{"formula": "Ta2HfSiC4", "sg": "P3m1", "xc": "MACE-MPA-0 (machine-learned potential)", "enthalpy of formation [eV/atom]": -0.07}
{"formula": "BaLa2ZnSe5", "sg": "I4/mcm, tetragonal", "xc": "PET-MAD-S 1.6 (machine-learned potential)", "enthalpy of formation [eV/atom]": -2.04}